First-principles data

Compound & Space group & System & Method & Remark & Result \\
\hline
monoclinic Pt$_3$Ni$_7$ & C2/m, monoclinic & - & MEAM (force field) & - & lowest q = 0 optical phonon frequency ν$_{opt}$ (minus sign if imaginary) 98.72 cm-1 \\
TaTiCo6 & Pmm2 & - & r2SCAN+rVV10 & doubtful & DOS within ~0.4 eV of E$_F$ 0.781 states/eV per atom; near-E$_F$ spin polarization -47.48 %; max. atomic spin moment m$_s$ 1.614 μB \\
orthorhombic Co$_2$PtNi$_3$(010) surface & Amm2, orthorhombic & 5.1-Å-thick slab & HSEsol & doubtful: the run may have ended in a false, metastable or unconverged electronic or spin state & DOS within ~0.2 eV of E$_F$ 0.221 states/eV per atom; near-E$_F$ spin polarization 15.46 %; max. atomic spin moment m$_s$ 2.330 μB \\
CaIn2O4 & Cmcm & N substituting for O (next to 2 Ca and 3 In), 1 in 16 & SevenNet-0 (machine-learned potential) & - & substitution energy 4.48 eV \\
orthorhombic Ca$_2$MgSe$_3$ & Immm, orthorhombic & As at the Se position (AsSe) (site 2 of 2), substitution level 1/15 & PET-OMat-S+D3(BJ) (machine-learned potential) & - & substitution energy 2.55 eV \\
rhombohedral BeCd$_3$S$_2$Te$_2$ & R3m, rhombohedral & neutral Be-site vacancy (VBe), 32-atom simulation cell, with respect to the elemental phases & PET-OMat-S (machine-learned potential) & - & E$_{form}$ 2.23 eV \\
rhombohedral La$_3$ZnN & R$\bar{3}$c, rhombohedral & F at the N position (FN), substitution level 1/6 & SG4 & - & DOS within ~0.4 eV of E$_F$ 0.755 states/eV per atom \\
orthorhombic technetium tribromide & Pmmn, orthorhombic & W at the Tc position (WTc), dopant: W, 25% & HSE12s & - & DOS within ~0.4 eV of E$_F$ 0.435 states/eV per atom \\
triclinic YZrSe$_3$ & P$\bar{1}$, triclinic & neutral Y-site vacancy (VY), periodic cell with 30 atoms & HSE06 & - & DOS within ~0.4 eV of E$_F$ 0.249 states/eV per atom \\
tetragonal Zr$_5$MnSb$_2$ & I4/mcm, tetragonal & - & r²SCAN & - & net spin moment 0.21 μB/atom \\
triclinic Ag$_2$AlTeSe$_4$ & P1, triclinic & Ge at the Al position (GeAl), substitution level 1/4 & HSE06 & - & substitution energy 1.07 eV \\
orthorhombic ordered Mg$_{0.25}$Zn$_{0.75}$Se$_{0.25}$Te$_{0.75}$ & Pmm2, orthorhombic & - & LDA & - & electron band mass 0.10 mₑ \\